First-principles data

[a learned potential, in random cells that it relaxed and DFT didn't] tetragonal PtGe2O6 in P42/mnm, tetragonal, pair: Ge Pt: ordering energy ΔE_ord from a machine-learned interatomic potential, in cells optimised with that potential and not with DFT = 14 meV/atom